Calculations on an In atom (bonded to 6 O; 3.54 Å from the defect) at interstitial H (charge -1; as a hydroxyl; nearest metals Zn at 2.5 Å, In at 2.5 Å, In at 2.7 Å, In at 2.8 Å and In at 3.0 Å) in a-InGaZnO (In:Ga:Zn = 4:1:1) with DFT-r2SCAN (remark: such values missed their lab check, which had only other elements; a learned potential made the glass; metals trap two of the electrons, and in HSE06 such forms are almost never as stable as charge +1; includes a lasting rearrangement of the glass) yield a ¹¹⁵In nuclear quadrupole coupling constant (C_Q) of 71 MHz and a ηQ of 0.86. Calculations on the Ga-Si pair (GaAl–SiAl) in theta-Al2O3 (C2/m, No. 12) (charge 0, spin 1/2, on the Al site with 4 O at a mean 1.77 Å and the Al site with 4 O at a mean 1.77 Å, about C1 symmetry, nucleus: O with 1 Si at 1.66 Å, 1 Al at 1.80 Å and 1 Ga at 1.95 Å, 1.66 Å from the atom with the most spin) with r2SCAN on HSE06 geometries (remark: this charge is never the stable one) yield a ¹⁷O nuclear quadrupole coupling e²Qq/h of 4.14 MHz and a Voronoi spin population of the atom of 0.135 electrons. Calculations on the SiCl3–Cl bond-breaking step SiCl4* → SiCl3* + Cl* on Si-terminated Mo3Si(110) with 3.7 PF3 nm⁻² preadsorbed (1.35 nm² cell) with rev-vdW-DF2 (remark: this method missed its lab check on clean surfaces' barriers; a lower path may have been missed; DFT didn't follow the whole path) yield a reaction barrier measured from the adsorbed reactant of 0.83 eV and an ETS relative to the gas-phase reactant of 0.32 eV. With DFT-r2SCAN, we obtain for La-site vanadium in A-La2O3 (net spin 3 μB at charge -1 and 4 μB at charge -2, in a metastable form at charge -1) (remark: it has rearranged away from the named sites; the host also self-traps holes; from an extrapolated curve; such barriers missed their lab check, and real ones can be far lower) a hole capture barrier Eb (classical, CCD, initial charge state q = -2) of 2.03 eV and a Marcus barrier for valence-band hole capture by the -2 charge state of 2.12 eV. Calculations on N out-diffusion at the stepped Rh(211) surface (the most weakly bound atom of an adsorbed layer of 5.6 N atoms/nm² (4 per cell), with the others left on the surface, from its most stable site up to 2.15 Å deep to that on the surface) with r2SCAN+rVV10 + harmonic transition-state theory on rescaled rev-vdW-DF2 geometries and vibrations (remark: not checked against measurements; the slab may have a lower magnetic state) yield a decadic logarithm of the 200 °C rate coefficient in s⁻¹ of 10.3, a decadic logarithm of the 300 °C rate coefficient in s⁻¹ of 10.8 and a decadic logarithm of the 400 °C rate coefficient in s⁻¹ of 11.1. With r2SCAN+rVV10, we obtain for the etch step (*Ge)2(*GeI)GeI + Cl2(g) → (*Ge)2GeICl + *GeICl (Cl2 breaking the Ge-Ge dimer bond) on Ge(100)-(2×1) slab fully I-capped at the dimers, one I per dimer atom (1.28 nm² cell) a ZPE correction to the adsorption energy before reaction of 0.01 eV and a difference in zero-point vibrational energy between the product and the separated reactants of 0.02 eV. With r2SCAN+rVV10//rev-vdW-DF2, we obtain for adsorbed AlF3 on Al-terminated NiAl(100) (remark: the same calculation in rev-vdW-DF2 missed its lab check) a binding energy to the surface (negative if bound) of -3.11 eV and a formation energy with Al(s), HF(g) and H2(g) as reference states of -6.90 eV. Calculations on the Y-vacancy pair (YHf–VO) in baddeleyite-type HfO2 (in its lowest form at each charge) with DFT-r2SCAN (remark: not checked against measurements) yield a min eig(Pij), elastic dipole tensor, q = +1, EF − E_VBM = 0 (positive for expansion) of 4.4 eV, an intermediate principal double-force moment of the defect (elastic dipole, positive = expansive), charge +1, Fermi level at the top of the valence band of 7.9 eV and an elastic dipole tensor, max. principal value (q = +1, EF at VBM, > 0 for expansion) of 8.5 eV. With rev-vdW-DF2, we obtain for SiH3SiH2 adsorbed on Ni-terminated δ-Ni2Si(100) (axes b < a < c) precovered with 5.7 CO per nm² (1.05 nm² cell) (remark: the layer rearranges into a higher form than its reference, and a lower one may exist) a minimum adsorbate–surface Si–Ni distance of 2.26 Å, a maximum Si-H bond length within the adsorbate of 1.52 Å and a Si–Si bond length in the adsorbate of 2.66 Å. Calculations on a complex of one oxygen vacancy and 2 hydrogen atoms near the interface of amorphous HfO2 on single-layer WS2 (1.1 Å into the amorphous HfO2 from interface 1) with r2SCAN+rVV10 (remark: one site in one model; one charge is only metastable; the passivant doesn't stay bonded at the defect; the defect moves or rebonds away from this site; the same calculation in HSE06 missed its lab check) yield an ε(+4/+3) − E_VBM (monolayer WS2) of 2.72 eV. With PBEsol ΔSCF on r2SCAN+rVV10 geometries, we obtain for a surface Ru atom (bonded to H, O and 9 Ru; 1.1 Å below the adsorbate-free surface's top heavy atom; one of 2 alike) beside reacted dicobalt hexacarbonyl tert-butylacetylene (split into C12H9Co2O6 (on O and Ru) and H (on Ru)) on O-precovered Ru(0001) (0.25 ML, hcp sites, 2×2) (coverage 0.57 per nm²) (remark: its lab check passed, but had no case like this; other products may be lower) a Ru 3d5/2 binding energy (referenced to the Fermi level, calibrated to one measured line) of 280.03 eV and a Ru 3d5/2 core-level shift with respect to the substrate line of 0.03 eV. Calculations on a substrate-free layer, 4.09 nm thick, parallel to the (110) plane of tetragonal WSi2 (I4/mmm, No. 139) (18 atomic layers, 300 K, current along [1-1-1], by projection on atomic spheres) with DFT-r2SCAN yield a layer-resolved ballistic conductance fraction (layer 7 from the top, mixed W–Si plane) of 3.2 %, a layer-resolved ballistic conductance fraction (layer 8 from the top, mixed W–Si plane) of 3.4 %, a layer-resolved ballistic conductance fraction (layer 9 from the top, mixed W–Si plane) of 3.6 %, a layer-resolved ballistic conductance fraction (layer 10 from the top, mixed W–Si plane) of 3.6 %, a layer-resolved ballistic conductance fraction (layer 11 from the top, mixed W–Si plane) of 3.4 % and a layer-resolved ballistic conductance fraction (layer 12 from the top, mixed W–Si plane) of 3.2 %. Calculations on the second transition state in the aqueous cleavage of the Si-O bond of Si(OH)F2-OH by HO2⁻ (keeping its O-O bond) (3 further explicit waters, etchant at 1 mol/L, associative path; at this point: Si-O breaks and H transfer) with ωB97M-V/SMD//B3LYP-D4 yield a Wiberg bond index of the Si–O bond to the leaving group of 0.15, a q_IAO(central Si) of 2.00 e and a net atomic charge of the leaving O from IAO population analysis of -0.80 e. Calculations on the etch step Cl2(g) → Cl (on 1 O and 1 Ti) + Cl (on 1 Ti), with the surface's Ti-O parted (Cl2 breaking its Cl-Cl bond) on bare anatase TiO2(001) (1.28 nm² cell) with r2SCAN+rVV10 (remark: the saddle covers only a later part of the step; the surface is metastable, as it has a lower form) yield a Bader charge of the reacting Ti atom at the transition state of 2.26 e and a Bader charge of the reacting O atom at the transition state of -0.84 e. Calculations on the reaction H2(g) + CH3* → H* + CH4(g) (exchange with a surface group; the molecule's H atom bonds to the surface group's C atom, and the rest of the molecule stays on the surface) at a surface Ga atom on otherwise clean GaAs(111)A 2×2 surface (a neighbouring As bears H, 1.66 nm² cell) with r2SCAN+rVV10 yield a ΔZPE‡ (transition state minus adsorbed state) of 0.01 eV, a ΔZPE of the transition state relative to the separated reactants of 0.06 eV, a ZPE correction to the adsorption energy of the unreacted adsorbed state of 0.05 eV and a change in the reaction energy on including ZPE, for separated reactants going to separated products of 0.16 eV. Calculations on an O atom (bonded to 1 Ga and 2 Zn; 3.79 Å from the defect) at interstitial H (charge -1; as H on metal; nearest metals Ga at 1.5 Å, Ga at 2.7 Å, Ga at 2.8 Å, Ga at 3.2 Å and Zn at 3.3 Å) in low-density a-InGaZnO4 (ρ = 5.53 g/cm³) with DFT-r2SCAN (remark: such values missed their lab check; a learned potential made the glass; usually not the lowest form at this charge; includes a lasting rearrangement of the glass) yield a ¹⁷O NMR quadrupolar coupling parameter C_Q of 5.19 MHz and a ηQ of 0.17.